| Formula | Symmetry | Case | Functional | Theoretical band gap [eV] |
|---|---|---|---|---|
| tetragonal scheelite BiVO4 | I41/a | - | HSE06 | 3.3 |
| hexagonal AlInV4C2 | P-6m2, #187 | - | HSE03 | 0.0 |
| TiNbZn2 | P4/mmm | +2% uniaxial strain along [100] | PBEsol+SOC | 0.0 |
| rhombohedral Nb3W2TiC3 | R3, #146 | - | LDA | 0.0 |
| tetragonal V2TiN | P4/nmm, #129 | - | PBEsol | 0.0 |
| tetragonal MgK2I4 | I4/mmm, #139 | - | TASK | 4.6 |
| HfTaS3Se | P3m1 | - | r2SCAN | 0.0 |
| tetragonal Sn4Rh4Ca3Sr | I4mm, #107 | - | HSE06 | 0.0 |